| Crystal | Space group | Functional | Energy of formation [eV/atom] |
|---|---|---|---|
| ThAsS | #129 | DFT-r2SCAN | -1.76 |
| KCu2AsS4 | #121 | DFT-r2SCAN | -0.46 |
| intermetallic LaAu3In4 | #129 | DFT-r2SCAN | -0.55 |
| KPb2SbTe4 | C2/m | r²SCANh | -0.56 |
| BaZrN2 (barium zirconium nitride) | #129 | DFT-r2SCAN | -1.53 |
| MnRu2P (manganese ruthenium phosphide) | #225 | DFT-r2SCAN | -0.34 |
| Tl2CaHfS4 | C2/c | r²SCAN+rVV10 | -1.50 |
| ZrNiBe | P63/mmc | DFT-r2SCAN | -0.31 |